DFT results

Calculations on TaZrInAl (#99) with SCAN yield a density of states within about 0.4 eV of the Fermi level of 0.462 states/eV per atom.
With DFT-r2SCAN, we obtain for VZnAlGa (I-4m2) (3 + 3 superlattice) a density of states within about 0.4 eV of the Fermi level of 0.525 states/eV per atom.
Calculations on Ni2GaSnAl (#10) (SL with (m, n) = (1, 1)) with DFT-PBEsol yield a density of states within about 0.4 eV of the Fermi level of 0.255 states/eV per atom.
With revTPSS, we obtain for La2Y2Mg2AlGa (#99) (SL with (m, n) = (1, 1)) a density of states within about 0.4 eV of the Fermi level of 0.802 states/eV per atom.
Calculations on NbMoIr2Co4 (#6) (SL with (m, n) = (1, 1)) with DFT-r2SCAN yield a density of states within about 0.4 eV of the Fermi level of 0.814 states/eV per atom.
Calculations on Mg2Rh2Ga3 (#12) with DFT-r2SCAN yield a density of states within about 0.4 eV of the Fermi level of 0.327 states/eV per atom.
With DFT-PBEsol, we obtain for CoNiSi2 (P21/m) (1 + 1 superlattice) a density of states within about 0.4 eV of the Fermi level of 0.380 states/eV per atom.
With DFT-HSE06, we obtain for FeIr4ZnGa2 (#123) a density of states within about 0.4 eV of the Fermi level of 0.141 states/eV per atom, a spin polarisation near the Fermi level of 18.77 % and a largest spin moment on one atom of 3.647 μB.
With DFT-PBEsol, we obtain for BaSrRuNbO6 (#166) (SL with (m, n) = (2, 2)) a density of states within about 0.4 eV of the Fermi level of 0.331 states/eV per atom, a spin polarisation near the Fermi level of -38.78 % and a largest spin moment on one atom of 0.791 μB.
Calculations on PdAuIn3 (#10) (SL with (m, n) = (1, 1)) with DFT-r2SCAN yield a density of states within about 0.4 eV of the Fermi level of 0.287 states/eV per atom.
Calculations on Ba2PtCuBiSb (#187) (SL with (m, n) = (1, 1)) with DFT (LDA) yield a density of states within about 0.4 eV of the Fermi level of 0.463 states/eV per atom.
With vdW-DF-C09, we obtain for Cr2FeAl (Immm) a density of states within about 0.4 eV of the Fermi level of 0.763 states/eV per atom.
With BLYP, we obtain for ZrTiMn2Co2 (#44) (SL with (m, n) = (1, 1)) a density of states within about 0.4 eV of the Fermi level of 1.203 states/eV per atom, a spin polarisation near the Fermi level of -5.03 % and a largest spin moment on one atom of 0.752 μB.
With PBEsol+SOC, we obtain for MnCoNi2 (#123) a density of states within about 0.4 eV of the Fermi level of 1.374 states/eV per atom, a largest spin moment on one atom of 2.615 μB and a largest orbital moment on one atom, in size of 0.032 μB.
Calculations on Ru2Si (#62) with DFT (LDA) yield a density of states within about 0.4 eV of the Fermi level of 0.801 states/eV per atom.
With rVV10, we obtain for 1T-TaS2 (P-3m1) a density of states within about 0.4 eV of the Fermi level of 0.492 states/eV per atom.